r2SCAN on HSE06 geometries predicts that Cl on C's site next to Ga on Si's site in 4H-SiC [P63mc] (4H polytype, charge +1, spin 1/2, on the hexagonal site of C and the hexagonal site of Si, about Cs symmetry, nucleus: Si with 4 C at 1.88 to 1.90 Å and 1 Si at 2.63 Å, 2.63 Å from the atom with the most spin, mean of 2 alike) (remark: the isotropic part lacks core polarization) has an A_iso(²⁹Si) of -24.8 MHz and a ²⁹Si anisotropic hyperfine parameter b (with A∥ = a + 2b) of -0.95 MHz.